DFT results

r2SCAN+U run on TiO [P-62m] finished: largest atomic moment = 0.56 μB, magnetisation = 0.00 T, size of the spin polarisation at Fermi level = 0.00 %, lead of parallel spins over the best other order = -23 meV per magnetic atom